DFT results

## SiCl2N(C(CH3)(NCH3))(CH3) adsorbed on Sc/Si-terminated ScSi(010) (axes c < a < b)
r2SCAN+rVV10//rev-vdW-DF2 results
remark: the same calculation in rev-vdW-DF2 missed its lab check
E_f vs. CH₄(g), NH₃(g), SiH₄(g), HCl(g) and H₂(g): 0.11 eV

## O-site F dopant in a-InGaZnO₄ (3 K/ps quench), O site, d(Ga–O) = 1.89, 1.89, 1.92 Å in the defect-free cell
HSE06 hybrid DFT results
remark: a learned potential made the glass; not checked against measurements; one site in one model; includes a lasting rearrangement of the glass
incorporation energy of ½F₂ into the O vacancy (initial charge 0, final charge +1, Fermi energy at the CBM, negative if exothermic): -4.68 eV
incorporation energy of ½F₂ into the O vacancy (initial charge +2, final charge +1, Fermi energy at the CBM, negative if exothermic): -3.09 eV

## gaseous SiF2(OCH2CF3), name: difluoro(2,2,2-trifluoroethoxo)silicon
ωB97M-V//ωB97X-D3(BJ) results
remark: not checked against measurements
first adiabatic ionization energy (cation relaxes to a rearranged structure): 6.44 eV

## gas-phase dissociation Si(NMe2)(OMe)3 → Si(NMe2)(OMe)2 + OCH3
PBE0-D3(BJ)//ωB97X-D3(BJ) results
remark: not checked against measurements
BDE at 0 K: 4.95 eV

## bare Cu2O(111), ordered monolayer of the carboxylic acid C19H38O2 (R-COOH → RCOO* + H*, R = octadecyl, H* on a surface anion), 4.84 molecules per nm², 3 per cell
rev-vdW-DF2 results
remark: this kind of calculation missed its lab check; such tilts were far too large; a non-stoichiometric surface may be more stable; not every molecule is bonded to the surface; protons moved, so the layer isn't quite the equation's product; includes a rearrangement of the surface
avg. tail tilt vs. surface normal: 35.7 deg

## gaseous CI3, name: triiodomethyl radical
ωB97M-V//ωB97X-D3(BJ) results
C 2p character of the vertically ionized orbital: 50 %
I 5p character of the vertically ionized orbital: 47 %
RMS radius of the vertically ionized orbital: 2.0 Å

## a-HfO₂ with 6.7 F/nm², reaction F* + BuSH → SBu* + HF (BuSH = butanethiol), A = 1.19 nm² per cell
ωB97M-V//r2SCAN+rVV10 results
remark: r2SCAN+rVV10 missed its lab check on barriers; one patch of a glass that a learned potential made; the slab has a lower form
transition-state energy relative to the separated reactants: -0.06 eV

## amorphous In-Ga-Zn-O (In:Ga:Zn = 2:1:3), In atom (with a share of the trapped electrons; neighbours O at 2.09, 2.16, 2.29 and 2.58 Å; nearest metal In at 2.76 Å; 2.74 Å from the defect) at an O vacancy holding one H (charge -1; as H on metal; the missing O was bonded to 1 In and 2 Zn; nearest metals Zn at 1.9 Å, Zn at 2.2 Å, In at 2.4 Å, In at 2.8 Å and Zn at 3.1 Å)
r2SCAN ΔSCF results
remark: not checked against measurements; a learned potential made the glass; it may ionize in a larger cell; metals trap two of the electrons, and in HSE06 such forms are almost never as stable as charge +1; without the cell's charged background, about 0.2 eV higher per unit of positive charge
In 3d BE shift vs. mean In BE of the defect-free film: -0.27 eV